Simulation summary

Crystal, Space group, Case, Method, Remark, Result
gallium monophosphide (GaP), -, "Sn_P, charge -1, defect conc. 1E20 cm-3, w/o free-carrier scattering", HSE06 (partly with r2SCAN force constants) + T-matrix and Boltzmann transport, the same calculation in r2SCAN missed its lab check on dopants that give free carriers; the defect's scattering is probably a little low, phonon thermal conductivity degradation (T = 300 K) 64 %; increase in thermal resistivity at 300 K 16 m K/kW
amorphous indium zinc oxide with an atomic In:Zn ratio of 1:1, -, "In atom (with a share of the trapped electrons; neighbours O at 2.10, 2.20, 2.27 and 2.43 Å; nearest metal Zn at 2.65 Å; 2.84 Å from the defect) at interstitial H (charge -1; as a hydroxyl; nearest metals Zn at 2.3 Å, In at 2.5 Å, In at 2.6 Å, In at 2.8 Å and In at 2.8 Å)", r²SCAN, "not checked against measurements; a learned potential made the glass; metals trap two of the electrons, and in HSE06 such forms are almost never as stable as charge +1; includes a lasting rearrangement of the glass; without the cell's charged background, about 0.2 eV higher per unit of positive charge; with the core hole its sign may differ", initial-state indium 1s core-electron binding energy minus its mean value in the film without defects 0.22 eV; initial-state indium 1s core-electron binding energy minus that of the same atom without the defect -0.12 eV
Pd₃In, Pm3̄m, -, r2SCAN+SOC + Boltzmann transport, the same calculation in r2SCAN missed its lab check, "electron mean free path λ at 295 K, from the ρλ product and the phonon-limited resistivity 9.54 nm; current-weighted electron mean free path at 295 K 12.2 nm"
a free-standing (110) film of 6 cation layers cut from tetragonal (P42/nmc) Hf0.5Zr0.5O2, -, "indexed on a 3.6 × 3.6 × 5.2 Å cell, Hf and Zr in alternate planes, with 1 NH3 taken up on each face per 26 Å² cell", r2SCAN+rVV10, not checked against measurements, "polymorph energy of the bulk from which the slab was cut, measured from the monoclinic (P21/c) bulk 94.9 meV per cation"
a-Si₃N₄ with 4.3 NH₂/nm² and 4.3 NH/nm², -, "MoCl5 adsorbed on a full inhibitor layer of dichlorodimethylsilane (bound by SiMe2Cl2 + H* → SiC2H6Cl* + HCl; 2.6 per nm²), lateral cell area: 1.16 nm²", HSE06-D3(BJ)//r2SCAN+rVV10, not checked against measurements; its electronic state is in doubt; one patch of a glass that a learned potential made; the slab has a lower form, "molecular E_ads, negative for exothermic adsorption -0.58 eV"
bare Ru(0001) versus amorphous HfO2 with 6.7 OH per nm², -, "initial uptake of tetrakis(dimethylamido)hafnium after the inhibitor thiophene (100 Pa; a layer with a one-molecule gap in each cell wherever it stays), precursor at 10 Pa", transition-state theory on r2SCAN+rVV10 (no better than guessing on published processes), "this method missed its lab check on sticking probabilities; first steps on ideal surfaces, not a film's selectivity; one patch of a glass that a learned potential made; this approach missed its lab check on selectivity; uptake on Ru(0001) may be too high", log10 of the uptake rate ratio of Ru(0001) to HfO₂ at 150 °C 0.0; log10 of the uptake rate ratio of Ru(0001) to HfO₂ at 250 °C 0.0; log10 of the uptake rate ratio of Ru(0001) to HfO₂ at 350 °C -0.2
O-vacancy defect near the interface between Al₂O₃ and Si(001), -, "4.3 Å into the amorphous Al2O3 from interface 1, the upper (001) face of Si against Al2O3, at a site bonded to 3 Al, Fermi level at the VBM of Si, against O2 molecules", HISS, one site in one model; includes a wider rearrangement of the stack; an unsure charge correction; not checked against measurements, formation energy (q = +1) 5.67 eV
bare Mo(110), -, "ordered monolayer of the carboxylic acid C11H5F17O2 (R-COOH → RCOO* + ½ H2, R = 1H,1H,2H,2H-perfluorodecyl), 3.58 molecules per nm², 1 per cell", optB88-vdW on rev-vdW-DF2 geometries, not checked against measurements; noisy by about 0.05 eV, work function of the surface without the monolayer 4.85 eV
polar orthorhombic (Pca21) Hf₀.₅Zr₀.₅O₂ with Ti on 6.25% of the cation sites, -, "σ = 0, one Hf₁₅Zr₁₅Ti₂O₆₄ SQS supercell, coherent polarization reversal with polar/spacer layer exchange", LDA, not checked against measurements; another path to the same state is lower, switching barrier Eb 122.7 meV per formula unit
the aqueous equilibrium C2H4N4 ⇌ C2H3N4⁻ + H⁺, -, "ligand, in any protonation state: 3-amino-1,2,4-triazole", r2SCAN-D4/SMD//B3LYP-D4 with 12 explicit outer waters, the method's mean absolute error on like measurements is 2.0 log units, pKa value at 25 °C 9.7
the gas-phase ion-pair formation e⁻ + AuF3 → AuF2⁺ + F⁻ + e⁻, -, -, r2SCAN-D4//ωB97X-D3(BJ), not checked against measurements, thermodynamic threshold (T = 0 K) 10.45 eV
the gas-phase reaction Pt(MeCp)Me3 + H2O → PtMe3(OH) + MeCpH, -, -, transition-state theory on PBE0-D3(BJ), not checked against measurements; the saddle lies below the separated products; a structure keeps a stray imaginary mode; the barrier from the reactants' complex may be much higher, log10 of the rate per molecule in s⁻¹ at a co-reactant partial pressure of 100 Pa and 200 °C -8.9; log10 of the rate per molecule in s⁻¹ at a co-reactant partial pressure of 100 Pa and 300 °C -6.3; log10 of the rate per molecule in s⁻¹ at a co-reactant partial pressure of 100 Pa and 400 °C -5.0
non-crystalline In–Ga–Zn oxide with [In]:[Ga]:[Zn] = 4:2:3, -, "In atom (bonded to 6 O at 2.05 to 2.26 Å), quenched structure 2, no defects", r²SCAN, "such values missed their lab check, which had only other elements; a learned potential made the glass", indium-115 quadrupolar coupling C_Q -123 MHz; asymmetry parameter of the nuclear quadrupole interaction 0.70
a-InGaZnO₄ (cooling rate 270 K/ps), -, "Zn atom (bonded to 5 O; 3.88 Å from the defect) at interstitial H (charge -1; as H on metal; nearest metals Ga at 1.5 Å, Zn at 2.5 Å, In at 2.6 Å, Zn at 2.9 Å and In at 3.3 Å)", r²SCAN, such values missed their lab check; a learned potential made the glass; usually not the lowest form at this charge, ⁶⁷Zn NQCC (C_Q) 28.8 MHz; asymmetry parameter of the nuclear quadrupole interaction 0.34
"hydroxylated wurtzite ZnO(0001), with 5.6 bridging OH per nm²", -, "etch step *Zn + *OH + HCl(g) → *Zn-Cl + H2O(g) (HCl turning OH into H2O), lateral cell area of 1.08 nm²", rev-vdW-DF2//r2SCAN+rVV10, not checked against measurements; no saddle was found; the polar slab has an unscreened field, "overall energy barrier, desorption included (largest energy rise from any state to any later state) 1.00 eV"
the reaction SiCl3I* → SiCl2I* + Cl* on Si-terminated MnP-type RhSi(011) (axes b < a < c), -, -, rev-vdW-DF2, this method missed its lab check; further bonds break past the saddle, "ETS − EIS, with the adsorbed reactant as initial state 0.28 eV; ETS − E(gas-phase reactant) -0.40 eV"
gaseous RhH(PF3)4⁻, -, "doublet, anion of: hydridotetrakis(trifluorophosphine)rhodium", ωB97X-D3(BJ), -, lowest Hirshfeld spin population on one trifluorophosphine ligand 0.03; highest Hirshfeld spin population on one trifluorophosphine ligand 0.44
(203)[010] STGB in C11b WSi₂, -, -, r²SCAN, not checked against measurements; a lower structure may exist, interfacial work of separation 3.35 J m-2
NbSn₂, Fddd, r2SCAN-optimized geometry with lattice parameters a < b < c, HSE06, -, average carrier speed at the Fermi level 5.03 ×10⁵ m/s
H-elimination step cyclo[C(CCH)CCHCHCH]* → cyclo[C(CC)CCHCHCH]* + H* on a NiAl(110) slab with Al/Ni termination, -, -, RPBE//rev-vdW-DF2, not checked against measurements, ΔE of reaction with adsorbates at infinite separation 0.32 eV
Br_Se in free-standing monolayer GaSe, -, -, rev-vdW-DF2, such values missed their lab check, transition level ε(+/0) measured from the VBM 1.48 eV; transition level ε(+/0) measured down from the CBM 0.38 eV; absolute (+1/0) transition level (vacuum level = 0) -4.54 eV; transition level ε(0/-) measured from the VBM 1.59 eV; transition level ε(0/-) measured down from the CBM 0.27 eV; absolute (0/-1) transition level (vacuum level = 0) -4.42 eV
free pair of neutral sulfur and bromine atoms, -, "stationary Br atom bombarded by S at the stated lab energy, classical treatment, repulsive wall only, lowest state found", scalar-relativistic r2SCAN, not checked against measurements, nuclear stopping cross section at 140 eV 218 eV Å²; nuclear stopping cross section at 420 eV 382 eV Å²; nuclear stopping cross section at 1401 eV 618 eV Å²; nuclear stopping cross section at 4204 eV 879 eV Å²
elemental silicon (Si), -, "Pt_Si, charge +1, spin 1/2, about C3v symmetry, nucleus: Si with 4 Si at 2.35 to 2.36 Å, 5.88 Å from the atom with the most spin, mean of 3 alike", HSE06, the isotropic part lacks core polarization, ²⁹Si isotropic hf coupling (Axx + Ayy + Azz)/3 -4.59 MHz; A_dip(²⁹Si) (A∥ = A_iso + 2A_dip) -1.37 MHz
"ScCl₂* dissociation into ScCl* + Cl* on ScSi(010) (Sc/Si termination, c < a < b setting)", -, -, rev-vdW-DF2, this method puts whole depositions too far uphill; the program warned about an electronic state, ΔE of reaction with adsorbates at infinite separation 0.80 eV